DFT results

formula	system	method	remark	result
Zn + Bi system (two neutral atoms in free space)	lowest electronic state found, the interaction energy over the bare nuclei's repulsion	scalar-relativistic r²SCAN	not checked against measurements	interatomic screening function at 0.8 Å separation 0.0122; interatomic screening function at 0.9 Å separation 0.00847; interatomic screening function at 1 Å separation 0.00586
the reaction Hf(N(CH3)2)(NH3)* → Hf(NH3)* + N(CH3)2* on Hf/N-terminated HfN(100)	-	harmonic transition-state theory on rev-vdW-DF2	this method missed its lab check on barriers; the program warned about an electronic state	lg(k_fwd/s⁻¹) at 200 °C -1.3; lg(k_fwd/s⁻¹) at 300 °C 1.2; lg(k_fwd/s⁻¹) at 400 °C 3.0; log10(k_rev/s⁻¹) at 300 °C, per site at unit coverages 8.5
am-InGaZnO4	In atom (bonded to 6 O; 3.59 Å from the defect) at an O vacancy (charge +2; the missing O was bonded to 1 In, 1 Ga and 2 Zn; nearest metals Zn at 2.2 Å, Zn at 2.4 Å, In at 2.4 Å, Ga at 3.0 Å and In at 3.6 Å)	r2SCAN	not checked against measurements; a learned potential made the glass; includes a lasting rearrangement of the glass; without the cell's charged background, about 0.2 eV higher per unit of positive charge; with the core hole its sign may differ	initial-state In 1s core-level binding energy shift relative to the In average in the defect-free film -0.22 eV; In 1s BE shift (initial state only, same atom, defective minus pristine) -0.07 eV
HCOOH* dissociation into HCO* and OH* on Br-precovered Mo(110) (5.3 Br/nm²)	1.12 nm² cell	harmonic transition-state theory on r²SCAN+rVV10//rev-vdW-DF2	the same calculation in rev-vdW-DF2 missed its lab check on clean surfaces' barriers; the layer rearranges into a higher form than its reference, and a lower one may exist; any barrier to entering the layer is left out	decadic logarithm of the reactive sticking coefficient at 300 °C in the absence of blocking by the layer 0.0
reaction Al(Me-amd)(CH3)* → Al(CH3)* + Me-amd* on Ni(111)	Me-amd: N,N'-dimethylacetamidinate	RPBE//rev-vdW-DF2	-	intrinsic activation energy of the surface step, from the adsorbed reactant 0.32 eV
2H-MoSe2	B incorporated on the Mo sublattice, with the pure elements as reservoirs	HSE06	a hybrid suits this metal reservoir poorly; not checked against measurements	formation energy at the VBM for charge state -2 6.74 eV
e + VOBr3 → Br + VOBr2+ + 2e (dissociative ionization, gas phase)	-	r²SCAN-D4//ωB97X-D3(BJ)	not checked against measurements	thermodynamic threshold (T = 0 K) 12.35 eV
clean RuAl(110) slab	C atom (bonded to H, C and N, and to Ru of the surface) of intact adsorbed pyridine, coverage 1.00 per nm²	PBEsol ΔSCF on r²SCAN+rVV10 geometries	not checked against measurements	core-level C 1s binding-energy shift (relative to C bonded to H, N and C in gaseous pyridine, after adding the adsorbate-free surface's work function) -1.55 eV
amorphous InGaZnO_x (In/Ga/Zn molar ratio 10/1/1)	In atom (bonded to 5 O; 3.56 Å from the defect) at an O vacancy holding one H (charge -1; as H on metal; the missing O was bonded to 4 In; nearest metals In at 2.2 Å, In at 2.2 Å, In at 2.2 Å, In at 2.3 Å and In at 3.6 Å)	LAK on r²SCAN geometries	such values missed their lab check, which had only other elements; a learned potential made the glass; it may ionize in a larger cell; metals trap two of the electrons, and in HSE06 such forms are almost never as stable as charge +1; the sign means little, as η is near 1	¹¹⁵In quadrupolar coupling constant C_Q 247 MHz
the reaction Ti(N(CH3)2)2(C2H5)Cl* + H* → Ti(N(CH3)2)2Cl* + C2H6* on Al-terminated Al3Ti(110)	-	harmonic transition-state theory on optB88-vdW//rev-vdW-DF2	the same calculation in rev-vdW-DF2 missed its lab check on barriers	common logarithm of the rate constant of the forward reaction in s⁻¹ per site, at 200 °C and unit coverages 7.6; common logarithm of the rate constant of the forward reaction in s⁻¹ per site, at 300 °C and unit coverages 8.7; common logarithm of the rate constant of the forward reaction in s⁻¹ per site, at 400 °C and unit coverages 9.5; log10(k_rev/s⁻¹) at 300 °C, per site at unit coverages -1.5
aqueous [FeBr(H2O)5]²⁺	octahedral, sextet	B3LYP-D4/C-PCM with no outer waters	-	bond length r(O-H) at the H bearing the most positive charge 0.973 Å; zero-point energy 327.2 kJ/mol; coordination number of Fe 6
the aqueous reaction HF + SiH(SiH3)3 → SiF(SiH3)3 + H2	undissociated molecules at 1 mol/L in pure water, no explicit solvent	r²SCAN-D4/SMD//B3LYP-D4	checked against only a few measurements; the continuum hydrates HF too weakly	Gibbs free energy of reaction at 25 °C -70.6 kJ/mol
amorphous Si3N4, surface groups: 4.3 NH2/nm² + 4.3 NH/nm²	reaction MoO2Br2 → MoO2Br2* (in which the surface's Si-N bond parts) at a full inhibitor layer of acetylacetone (enol) (bound by Hacac + NH2* → C5H7O2* + NH3; 3.4 per nm²), less one molecule per cell,, 1.16 nm² cell	optB88-vdW//r²SCAN+rVV10	not checked against measurements; its edge-sharing tetrahedra may be unusually reactive; one patch of a glass that a learned potential made; the slab has a lower form	final-state energy with products adsorbed, relative to reactants at infinite separation -1.08 eV
clean ruthenium (0001) surface	reaction Ru(tmm)(CO)3 → Ru(tmm)(CO)2* + CO* (Ru(tmm)(CO)3 = tricarbonyl(trimethylenemethane)ruthenium) at a full inhibitor layer of (dimethylamino)trimethylsilane (bound by SiMe3(NMe2) → SiC5H14N* + ½ H2; 1.9 per nm²), 1.57 nm² cell	rev-vdW-DF2//r²SCAN+rVV10	not checked against measurements; the inhibitors move aside, over an unknown barrier; the top may be a constrained point on the way into the layer	apparent activation energy relative to the separated reactants 0.97 eV; shift of the transition-state energy by the inhibitor, inhibited less uninhibited surface, each at its best site 4.31 eV
the gas-phase silylation SiCl(CH3)3 + Si2H6 → CH3SiCl(CH3)SiH3 + SiH3CH3	-	transition-state theory with Eckart tunneling on PW6B95-D3(BJ)//ωB97X-D3(BJ)	not checked against measurements	log10 of the high-pressure-limit rate constant (cm³ molecule⁻¹ s⁻¹) at 100 °C -59.6; log10 of the high-pressure-limit rate constant (cm³ molecule⁻¹ s⁻¹) at 200 °C -50.3; log10 of the high-pressure-limit rate constant (cm³ molecule⁻¹ s⁻¹) at 300 °C -44.2; log10 of the high-pressure-limit rate constant (cm³ molecule⁻¹ s⁻¹) at 400 °C -39.9
single copper adatom on W(110) whose surface layer is a quarter Cr	-	PBEsol	not checked against measurements; the added element's arrangement is assumed	adatom migration barrier for hopping in the most favorable direction 0.458 eV
tetragonal TaRu	r2SCAN structure	LAK	the lattice has imaginary phonons at 295 K in one or more functionals	Sharvin conductance per unit area through the (001) plane 1.34 ×10¹⁵ S/m²; Sharvin conductance per unit area through the (100) plane 0.996 ×10¹⁵ S/m²; Sharvin conductance per unit area through the (110) plane 1.02 ×10¹⁵ S/m²; Sharvin conductance per unit area through the (101) plane 1.24 ×10¹⁵ S/m²; Sharvin conductance per unit area through the (111) plane 1.20 ×10¹⁵ S/m²
gas-phase dissociation ZnEt(iPr)⁺ → Zn(iPr)⁺ + C2H5	-	ωB97M-V//ωB97X-D3(BJ)	not checked against measurements	0 K dissociation energy 1.64 eV
a 4-atom Mo cluster on hydroxylated α-Al2O3(0001), with 15.3 bridging OH per nm²	lowest heaped or upright form	r²SCAN+rVV10	-	min. d(Mo–Mo), intracluster 2.14 Å; minimum distance to surface O atoms 2.19 Å; Q_Bader of the cluster 0.18 e; sum of the Hirshfeld spin moments of the cluster atoms 1.7 μ_B; E_adh, frozen free-cluster reference (positive = bound) 2.58 eV
aqueous Ge–H oxidation of germanium, modeled as a GeH(GeH3)2-H cluster, with H2O2 as the oxidant	3 further explicit waters, etchant at 1 mol/L, one-step oxidation	ωB97M-V/C-PCM//B3LYP-D4	this method missed its lab check	G_rel of the reactant complex (RC) at 25 °C, with the infinitely separated reactants set to zero 42.7 kJ/mol; product-complex free energy at 25 °C, referenced to the free reactants -321.5 kJ/mol
amorphous InGaZnO_x (In/Ga/Zn molar ratio 4/2/3)	In atom (bonded to 5 O; 2.87 Å from the defect) at an O vacancy holding two H (charge 0; as two H on metals; the missing O was bonded to 2 In and 2 Ga; nearest metals Ga at 1.7 Å, Ga at 2.2 Å, In at 2.4 Å, In at 2.4 Å and Zn at 3.6 Å)	LAK on r²SCAN geometries	such values missed their lab check, which had only other elements; a learned potential made the glass	¹¹⁵In quadrupolar coupling constant C_Q -123 MHz
solid C2H8OSi (SMILES COC[SiH3])	molecular crystal, space group Pna21, 8 formula units per primitive cell	r²SCAN+rVV10//rev-vdW-DF2	the same calculation in rev-vdW-DF2 missed its lab check on differences between like compounds	vibrationless sublimation energy Δ_subE at 0 K 49.8 kJ/mol; subl. enthalpy (298 K, ΔE_static − 2RT approximation) 44.9 kJ/mol
dissociative attachment process e + SO2Br → Br⁻ + SO2 in the gas phase	-	ωB97M-V//ωB97X-D3(BJ)	not checked against measurements	thermodynamic threshold (T = 0 K) -3.33 eV
loss of a neutral O atom from gaseous TaO⁻ to give Ta⁻	-	ωB97M-V//ωB97X-D3(BJ)	not checked against measurements; includes a large, rough spin-orbit shift; an atom's spin-orbit lowering may be too small	0 K dissociation energy 8.69 eV